Simulation summary

r²SCAN run on Be2Co3Lu in P6/mmm, no. 191 finished: E_f = -0.2 eV/atom